Simulation summary

Cu2Ni5Sb in I4/mmm | the Boltzmann equation for a metal (on r2SCAN's electron-phonon coupling, with PBEsol's spin-orbit correction) | mean free path of electrons at 300 K in r2SCAN, with any correction for spin-orbit coupling: 10.3 nm | phonon-limited resistivity at 300 K: 12.05 μΩ cm | resistivity at 300 K of a square wire 8 nm wide in r2SCAN, with any correction for spin-orbit coupling: 23.4 μΩ cm | Drude lifetime of the electrons at 300 K in r2SCAN, with any correction for spin-orbit coupling: 26.4 fs | ratio of the highest to the lowest resistivity by direction in r2SCAN, with any correction for spin-orbit coupling: 1.21 | phonon-limited resistivity at 300 K along the best direction in r2SCAN, with any correction for spin-orbit coupling: 10.68 μΩ cm
RhV2C in P63/mmc | phonons alone in r2SCAN, at 300 K | mean free path of electrons at 300 K in r2SCAN, with any correction for spin-orbit coupling: 4.7 nm | phonon-limited resistivity at 300 K: 23.42 μΩ cm
AuLi8 in I4/mmm | the Boltzmann equation for a metal (on r2SCAN's electron-phonon coupling, with PBEsol's spin-orbit correction) | mean free path of electrons at 300 K in r2SCAN, with any correction for spin-orbit coupling: 7.9 nm | phonon-limited resistivity at 300 K: 20.96 μΩ cm | resistivity at 300 K of a square wire 8 nm wide in r2SCAN, with any correction for spin-orbit coupling: 32.0 μΩ cm | Drude lifetime of the electrons at 300 K in r2SCAN, with any correction for spin-orbit coupling: 10.1 fs | ratio of the highest to the lowest resistivity by direction in r2SCAN, with any correction for spin-orbit coupling: 1.09 | phonon-limited resistivity at 300 K along the best direction in r2SCAN, with any correction for spin-orbit coupling: 19.85 μΩ cm
ZnLu2N in Cmcm | the Boltzmann equation for a metal (on r2SCAN's electron-phonon coupling, with PBEsol's spin-orbit correction) | mean free path of electrons at 300 K in r2SCAN, with any correction for spin-orbit coupling: 5.6 nm | phonon-limited resistivity at 300 K in r2SCAN, with any correction for spin-orbit coupling: 46.16 μΩ cm | resistivity at 300 K of a square wire 8 nm wide in r2SCAN, with any correction for spin-orbit coupling: 26.7 μΩ cm | Drude lifetime of the electrons at 300 K in r2SCAN, with any correction for spin-orbit coupling: 11.3 fs | ratio of the highest to the lowest resistivity by direction: 10.58 | phonon-limited resistivity at 300 K along the best direction: 20.19 μΩ cm
Zr2InN in P63/mmc | phonons alone in r2SCAN, at 300 K | mean free path of electrons at 300 K in r2SCAN, with any correction for spin-orbit coupling: 6.5 nm | phonon-limited resistivity at 300 K in r2SCAN, with any correction for spin-orbit coupling: 30.89 μΩ cm
B1 zirconium mononitride | phonons alone in r2SCAN, at 300 K | mean free path of electrons at 300 K in r2SCAN, with any correction for spin-orbit coupling: 4.8 nm | phonon-limited resistivity at 300 K: 14.45 μΩ cm [experiment: resistivity 20 μΩ cm (cubic, 293 K)]
Zr5HfSi4 in P4/m | the Boltzmann equation for a metal (on r2SCAN's electron-phonon coupling, with PBEsol's spin-orbit correction) | mean free path of electrons at 300 K in r2SCAN, with any correction for spin-orbit coupling: 4.5 nm | phonon-limited resistivity at 300 K in r2SCAN, with any correction for spin-orbit coupling: 37.25 μΩ cm | resistivity at 300 K of a square wire 8 nm wide in r2SCAN, with any correction for spin-orbit coupling: 44.5 μΩ cm | Drude lifetime of the electrons at 300 K in r2SCAN, with any correction for spin-orbit coupling: 11.6 fs | ratio of the highest to the lowest resistivity by direction in r2SCAN, with any correction for spin-orbit coupling: 1.31 | phonon-limited resistivity at 300 K along the best direction in r2SCAN, with any correction for spin-orbit coupling: 31.34 μΩ cm
PaPdGa5 in P4/mmm | the Boltzmann equation for a metal (on r2SCAN's electron-phonon coupling, with PBEsol's spin-orbit correction) | mean free path of electrons at 300 K in r2SCAN, with any correction for spin-orbit coupling: 11.4 nm | phonon-limited resistivity at 300 K: 20.25 μΩ cm | resistivity at 300 K of a square wire 8 nm wide in r2SCAN, with any correction for spin-orbit coupling: 29.5 μΩ cm | Drude lifetime of the electrons at 300 K in r2SCAN, with any correction for spin-orbit coupling: 19.7 fs | ratio of the highest to the lowest resistivity by direction in r2SCAN, with any correction for spin-orbit coupling: 3.09 | phonon-limited resistivity at 300 K along the best direction in r2SCAN, with any correction for spin-orbit coupling: 15.68 μΩ cm
Al2Y5O2 in Imma | phonons alone in r2SCAN, at 300 K | mean free path of electrons at 300 K in r2SCAN, with any correction for spin-orbit coupling: 3.0 nm | phonon-limited resistivity at 300 K in r2SCAN, with any correction for spin-orbit coupling: 124.19 μΩ cm
Sc3Hf2Pb3 in P63/mcm | the Boltzmann equation for a metal (on r2SCAN's electron-phonon coupling, with PBEsol's spin-orbit correction) | mean free path of electrons at 300 K in r2SCAN, with any correction for spin-orbit coupling: 4.0 nm | phonon-limited resistivity at 300 K: 56.07 μΩ cm | resistivity at 300 K of a square wire 8 nm wide in r2SCAN, with any correction for spin-orbit coupling: 47.1 μΩ cm | Drude lifetime of the electrons at 300 K in r2SCAN, with any correction for spin-orbit coupling: 12.0 fs | ratio of the highest to the lowest resistivity by direction in r2SCAN, with any correction for spin-orbit coupling: 1.99 | phonon-limited resistivity at 300 K along the best direction in r2SCAN, with any correction for spin-orbit coupling: 37.49 μΩ cm
InMoHf2 in P4/mmm | the Boltzmann equation for a metal (on r2SCAN's electron-phonon coupling, with PBEsol's spin-orbit correction) | mean free path of electrons at 300 K in r2SCAN, with any correction for spin-orbit coupling: 6.4 nm | phonon-limited resistivity at 300 K: 31.96 μΩ cm | resistivity at 300 K of a square wire 8 nm wide in r2SCAN, with any correction for spin-orbit coupling: 46.2 μΩ cm | Drude lifetime of the electrons at 300 K in r2SCAN, with any correction for spin-orbit coupling: 10.1 fs | ratio of the highest to the lowest resistivity by direction in r2SCAN, with any correction for spin-orbit coupling: 1.33 | phonon-limited resistivity at 300 K along the best direction in r2SCAN, with any correction for spin-orbit coupling: 29.31 μΩ cm
ZnCu6Ge in P-6m2 | phonons alone in r2SCAN, at 300 K | mean free path of electrons at 300 K in r2SCAN, with any correction for spin-orbit coupling: 14.0 nm | phonon-limited resistivity at 300 K in r2SCAN, with any correction for spin-orbit coupling: 7.04 μΩ cm